A Ga atom (neighbours O at 1.84, 1.85 and 1.89 Å; nearest metal Zn at 3.12 Å; 1.8 Å from the defect) with the most spin in its sphere at an O vacancy (charge +1; the missing O was bonded to 2 In, 1 Ga and 1 Zn; nearest metals Ga at 1.8 Å, Zn at 1.9 Å, In at 2.7 Å, In at 2.8 Å and Zn at 3.3 Å) in amorphous In-Ga-Zn oxide (In:Ga:Zn = 2:1:2) was studied in LAK on r²SCAN geometries (remark: a learned potential made the glass; this form is never the stable one in HSE06), where its N$_{s}$↑ − N$_{s}$↓ in the atom's PAW sphere equals 0.047 electrons, its atomic p spin population (PAW sphere) equals 0.060 electrons and its d component of the site-projected spin magnetisation (PAW sphere) equals 0.011 electrons.